| crystal | symmetry | method | real part of the dielectric constant at a wavelength of 633 nm | ε_2 at 633 nm |
|---|---|---|---|---|
| Sn5PSe4 | I4/mmm, no. 139 | r²SCAN+rVV10 | 15 | 41 |
| Ga9Pt2Tb3 | Immm, no. 71 | r2SCAN | 3.7 | 24 |
| In2ZnAg | R-3m, no. 166 | r2SCAN | -26 | 21 |
| Y5NiCu4 | P4/mmm | r2SCAN | -3.0 | 6.7 |
| Sc6P3Se2S | C2/m | r2SCAN | 5.1 | 4.8 |
| InRh5Sr2B2 | P4/mbm, no. 127 | r2SCAN | 0.59 | 15 |
| Al2AuHf2 | P4/mbm, no. 127 | r2SCAN | 9.8 | 22 |
| Rh2ErSi2 | I4/mmm, no. 139 | r2SCAN | -2.8 | 18 |
| AlCr4Nb | F-43m, no. 216 | r2SCAN | -5.1 | 35 |
| Zr6NiAs2 | P-62m | r2SCAN | 2.2 | 20 |
| Ag2YLaSb4 | P4mm, no. 99 | r²SCAN+rVV10 | 6.4 | 14 |
| Au6BaSb2 | P4/mmm, no. 123 | r2SCAN | -0.18 | 15 |
| LaSr3Si8 | P-4m2, no. 115 | r2SCAN | -1.2 | 14 |
| Zn6AgPd | P-6m2, no. 187 | r2SCAN | -11 | 5.6 |
| TiCuAu2 | Pmmn | r2SCAN | 0.57 | 16 |
| GaZn3Sc4 | R-3m, no. 166 | r2SCAN | 1.7 | 21 |